DFT results

formula & system & functional & remark & result \\
\hline
the reaction HCOOH* → HCO* + OH* on Mo(110) precovered with 7.1 F per nm² & 1.12 nm² cell & rev-vdW-DF2 & not checked against measurements; the layer rearranges into a higher form than its reference, and a lower one may exist & reaction energy (each species adsorbed separately) -1.14 eV \\
surface step Rh(CH$_{2}$CHCHCH$_{2}$)* + O* → Rh(CH$_{2}$CHCCH$_{2}$)* + OH* on the (111) face of rhodium & - & RPBE//rev-vdW-DF2 & this method puts whole depositions too far uphill & reaction energy (each species adsorbed separately) 0.53 eV \\
Si(111), with one H on each top Si atom & etch step (*Si)GeI3 + H(g) → *Si• + GeHI3(g) (H• breaking the last Ge-Si back bond, from the Ge side), 1.15 nm² cell & HSE06-D3(BJ)//r²SCAN+rVV10 with a CCSD(T) cluster correction & not checked against measurements; its electronic state is in doubt & reaction energy (from the separated reactants to the adsorbed products, before desorption) -0.85 eV; desorption energy of the gaseous product 0.61 eV \\
surface step CH$_{3}$N(CH$_{3}$)CH$_{2}$C(CH$_{2}$)O* + O* → CH$_{3}$N(CH$_{3}$)CHC(CH$_{2}$)O* + OH* on the (111) face of copper & - & optB88-vdW//rev-vdW-DF2 & not checked against measurements & reaction energy (each species adsorbed separately) -0.13 eV \\
amorphous SiO$_{2}$ with 4.1 OH/nm² & reaction OctSH → C8H17S* + H* (by S-H scission, opening one of the surface's Si-O bonds; OctSH = 1-octanethiol), supercell area of 2.90 nm² & HSE06-D3(BJ)//r²SCAN+rVV10 & not checked against measurements; one patch of a glass that a learned potential made; the slab has a lower form & reaction energy (from the separated reactants to the adsorbed products, with the surface annealed) -0.41 eV \\
CH$_{2}$C(O)NC(a) → CH$_{2}$CO(a) + CN(a) on the nickel (111) surface & - & r²SCAN+rVV10//rev-vdW-DF2 & not checked against measurements & reaction energy (each species adsorbed separately) -0.23 eV \\
Ir(CH$_{2}$CHCH$_{2}$)(CH$_{2}$CCH$_{2}$)(a) → Ir(CH$_{2}$CHCH$_{2}$)(a) + CH$_{2}$CCH$_{2}$(a) on the iridium (111) surface & - & optB88-vdW//rev-vdW-DF2 & this method puts whole depositions too far uphill & reaction energy (each species adsorbed separately) 0.09 eV \\
amorphous Si$_{3}$N$_{4}$ surface with 4.3 NH$_{2}$ nm⁻² and 4.3 NH nm⁻² & reaction Ru(tmm)(CO)3 → Ru(tmm)(CO)2* + CO (Ru(tmm)(CO)3 = tricarbonyl(trimethylenemethane)ruthenium) at a full inhibitor layer of butylamine (bound by BuNH2 → C4H11N*; 1.7 per nm²), less one molecule per cell,, supercell area of 1.16 nm² & HSE06-D3(BJ)//r²SCAN+rVV10 & not checked against measurements; its edge-sharing tetrahedra may be unusually reactive; one patch of a glass that a learned potential made; other bonds change too; the slab has a lower form & reaction energy (from the separated reactants to the adsorbed products) -0.10 eV; reaction energy (from the separated reactants to the separated products) 0.16 eV \\